Calculated properties

Compound	System	Functional	Remark	Result
silicon vacancy near the interface between SiO₂ and Si(001) in model 3	4.9 Å into the Si from interface 1, at a site bonded to 4 Si	DFT-HSE06	one site in one model; a nearby site is lower; a lower state of another sort isn't counted; a broken-symmetry spin state; this method missed its lab check	transition level above valence band of Si (+1/0) 0.12 eV; transition level below conduction band of Si (+1/0) 1.00 eV; transition level above valence band of amorphous SiO2 (+1/0) 3.54 eV; transition level below conduction band of amorphous SiO2 (+1/0) 3.93 eV; transition level above valence band of Si (0/-1) 0.66 eV; transition level below conduction band of Si (0/-1) 0.47 eV
vacant N site near the junction of Si₂N₂O with the (001) surface of Si	0.4 Å into the amorphous Si2N2O from interface 1, at a site bonded to 3 Si	HISS	one site in one model; one charge is only metastable; the same calculation in HSE06 missed its lab check	transition level above valence band of Si (+1/0) 1.72 eV; transition level above valence band of Si (+1/-1) 1.52 eV
interstitial hydrogen near the interface between HfSiO₄ and Si(001)	0.6 Å into the Si from interface 1, the upper (001) face of Si against HfSiO4, bonded to 1 O at charge +1, bonded to 2 Hf at charge -1	TASK	one site in one model; one charge is only metastable; its depth differs with its charge; the same calculation in HSE06 missed its lab check	transition level above valence band of Si (+1/0) 1.41 eV; transition level above valence band of Si (0/-1) -0.06 eV
Pt replacing one Si atom near the interface of the Si₄O₅N₂/Si(001) stack after H addition	3.4 Å into the Si from interface 1	TASK	one site in one model; one charge is only metastable; not checked against measurements	transition level above valence band of Si (-1/-2) 1.24 eV
P on Si's site with added H near the interface of HfO2 on Si(001)	0.4 Å into the Si from interface 1, the upper (001) face of Si against HfO2	HISS	one site in one model; the passivant doesn't stay bonded at the defect; includes a wider rearrangement of the stack; the same calculation in HSE06 missed its lab check	transition level above valence band of Si (+2/0) 0.61 eV
N_Si close to the Si₃N₄–Si(001) interface	2.1 Å into the Si from interface 1	HISS	one site in one model; includes a wider rearrangement of the stack; the same calculation in HSE06 missed its lab check	transition level above valence band of Si (+1/0) 0.64 eV; transition level above valence band of Si (0/-1) 1.25 eV; transition level above valence band of Si (-1/-2) 1.35 eV
an O vacancy near the interface of ZrO2/SiO2 on Si(001)	2.8 Å into the amorphous ZrO2 from interface 3, the second interface of SiO2 with ZrO2, at a site bonded to 4 Zr	DFT-r2SCAN	one site in one model; a metastable level in HSE06; the glass itself may hold the carrier; the same calculation in HSE06 missed its lab check	transition level above valence band of Si (+1/0) 0.15 eV